When ThPtAl₃ [I4mm] is calculated with r2SCAN, the mean atomic volume is 19.7 Å³ per atom. We ran r2SCAN on a Nb₇Ga₂₄Bi(001) slab [P4/mmm] and found that its surface formation energy is 0.96 J m-2. We ran r²SCAN+rVV10 on FeCo₅ [P3̄m1] and found that its B0 is 211 GPa. We ran r²SCAN+rVV10 on a Rb₃K₃Zn₄Sn₃Se₁₃(011̄5) slab [R3m] (remark: may be polar) and found that its surface formation energy is 0.29 J m-2. When the Niᵢ defect in Hf₂TiC₃ [P3̄m1] is calculated with r2SCAN, the change in total magnetization of the cell upon insertion of one Ni atom is 0.00 μ_B. We ran r²SCAN+rVV10 on a MgZn₂Se₃(133̄) slab [Cc] and found that its surface formation energy is 0.58 J m-2. We ran r²SCANh on CaHg₈Zn₇O₁₆ [C2/m] and found that its formation enthalpy is -1.06 eV per atom. When the (010) surface of Ga2AlAsTe3 [Cm] is calculated with band alignment in G0W0 (on r²SCAN's bands) (remark: a learned potential puts a cut that couldn't be used 0.11 J/m² lower), the G₀W₀ ionization energy (IE) of the lowest-energy facet is 6.08 eV and the G0W0 electron affinity of the most stable surface is 4.56 eV.